With DFT (r2SCAN), we obtain for HfTi₂Ni₂Pd₂As₄ in #6 a formation energy of -0.75 eV/atom.
Calculations on Ba₆PtO₅ in #12 with DFT (r2SCAN) yield an elastic constant (C46) of 5.7 GPa.
Calculations on Ca₃La₃Ge₄ in #38 with DFT (r2SCAN) yield a states at the Fermi level per eV per atom of its element (Ca 3d) of 0.29, a states at the Fermi level per eV per atom of its element (La 5d) of 0.53, a states at the Fermi level per eV per atom of its element (La 4f) of 0.047, a states at the Fermi level per eV per atom of its element (Ge 4s) of 0.004 and a states at the Fermi level per eV per atom of its element (Ge 4p) of 0.15.
Calculations on Sr4Pd3Bi8 in P-4m2 with r2SCAN+rVV10 yield a mean Bader basin volume (Sr) of 19.9 Å³, a mean Bader basin volume (Pd) of 22.6 Å³ and a mean Bader basin volume (Bi) of 37.6 Å³.